monoclinic Rb<sub>3</sub>Ca<sub>2</sub>UO<sub>6</sub> [C2/m] by r2SCAN+U → energy offset ΔE to the next same-spin valence band 1.47 eV, splitting between the highest spin-up and highest spin-down valence states 1.38 eV
TlUH₂Cl₈ [P-1] by r2SCAN+rVV10 shifted to the HSE06 gap → refractive index for 589 nm light polarised at an angle of 28° to the a-axis 1.76, index of refraction at 31° to the b-axis for a wavelength of 589 nm 1.79, refractive index (589 nm, 5° from c) 1.86
monoclinic RbMgVCl<sub>6</sub> [C2] by r2SCAN+U+rVV10 → energy above the convex hull 23 meV per atom, crystallographic density D<sub>x</sub> 2.47 g/cm^3
La6CoPdPt2 [R3] by DFT-r2SCAN → La 5d PDOS at E<sub>F</sub> (states/eV/La atom) 0.82, La 4f PDOS at E<sub>F</sub> (states/eV/La atom) 0.081, Co 3d PDOS at E<sub>F</sub> (states/eV/Co atom) 0.31, Pd 4d PDOS at E<sub>F</sub> (states/eV/Pd atom) 0.091, Pt 5d PDOS at E<sub>F</sub> (states/eV/Pt atom) 0.097